Simulation summary

* thermal ALD of Ru on Ru(0001) using Ru₃(CO)₁₂ and N₂H₄, doses: 10 Pa for 2 s then 100 Pa for 10 s, with 5 s purges: a mean-field microkinetic model on rev-vdW-DF2 (worse than guessing on published processes) (remark: this model missed its lab check; the model has no sink for the precursor's carbon, so any that stays limits growth; unlimited, CVD-like growth from an endless supply of gas) net Ru growth per cycle (100 °C) 1.7 atoms/nm², net Ru growth per cycle (200 °C) 1200 atoms/nm²